First-principles data

Crystal; Symmetry; Case; Functional; Remark; Result
CoMoGe₄; Pmc2₁; -; PET-OMat-S (machine-learned potential); -; V/N 15 A^3/atom
Al₃Zn₄; P6₃/m; neutral Zn antisite on the Al site (Zn_Al), 28-atom simulation cell, Al-rich chemical potentials; DFT (LDA); doubtful: it includes the strain energy of another functional's geometry; E_f -0.1 eV